Computed values

Mg2MnSe3 (space group Imm2)
functional: PET-OMat-S+D3(BJ) (machine-learned potential)
remark: not the ground state
formation energy: -1.0 eV/atom

HfPtZn (space group P-62m)
functional: rMS-RPBEl
remark: doubtful: it includes the strain energy of another functional's geometry
formation energy: -0.8 eV/atom

Pt6AlIn (space group Fm-3m)
functional: PBEsol
formation energy: -0.5 eV/atom

Ir3Zn (space group I4/mmm)
functional: PET-OMAD-S (machine-learned potential)
formation energy: -0.1 eV/atom

CsHg2TlTe2Se2 (space group C2)
functional: PBEsol+D3(BJ)
formation energy: -0.3 eV/atom

HfPt2S2Se4 (space group C2/m)
functional: rVV10
formation energy: -0.7 eV/atom

La3PSe2 (space group Immm)
functional: HSE06
remark: doubtful: it includes the strain energy of another functional's geometry
formation energy: -2.1 eV/atom

Ti4Pd2Si3Ge (space group Amm2)
functional: PET-OMAD-S (machine-learned potential)
formation energy: -0.8 eV/atom

Cs4Tl4Te4SeS (space group P-1)
functional: optB88-vdW
remark: doubtful: it includes the strain energy of another functional's geometry
formation energy: -0.8 eV/atom

perovskite YScO3
functional: PBEsol
formation energy: -3.6 eV/atom

V4CrIr5 (space group P4/mmm)
functional: r2SCAN-L
remark: doubtful: it includes the strain energy of another functional's geometry
formation energy: -0.4 eV/atom

KLiTa2O6 (space group R3)
functional: RPA@r2SCAN
remark: doubtful: it includes the strain energy of another functional's geometry
formation energy: -2.8 eV/atom

Pd3Cu2 (space group P4/mmm)
functional: r2SCAN
formation energy: -0.1 eV/atom

CaCuAs (space group P-62m)
functional: r2SCAN
formation energy: -0.8 eV/atom

Sr4ZnCdGe4O2S12 (space group P-4)
functional: HSE06
formation energy: -1.4 eV/atom

Ga2Al3N5 (space group C2/m)
functional: PBEsol
formation energy: -0.9 eV/atom

PdAu2Zn2 (space group R-3m)
functional: HSE06
remark: doubtful: it includes the strain energy of another functional's geometry
formation energy: -0.4 eV/atom

CaIr2Sn2 (space group P4/nmm)
functional: r2SCAN+rVV10
remark: doubtful: it includes the strain energy of another functional's geometry
formation energy: -0.5 eV/atom

Ba4Co3NiGa8 (space group Cm)
functional: r2SCAN
formation energy: -0.3 eV/atom

CuGeNO (space group Pmc21)
functional: HSE06
remark: doubtful: two programs disagree under PBEsol
formation energy: -0.7 eV/atom

Ba3Sr5Ca2Zn2 (space group Imm2)
functional: PBEsol
formation energy: 0.0 eV/atom

MnFe5CoNi5 (space group P4mm)
functional: LDA
remark: doubtful: it includes the strain energy of another functional's geometry
formation energy: 0.0 eV/atom

Fe2CuCo2Pt4 (space group C2/m)
functional: GAM
remark: doubtful: it includes the strain energy of another functional's geometry
formation energy: -0.1 eV/atom

Ba2SiO4 (space group P21/m)
functional: PBEsol
formation energy: -3.0 eV/atom
measured: Ba2SiO4 (orthorhombic, Pnma): formation enthalpy = -2272.3 kJ/mol (298 K)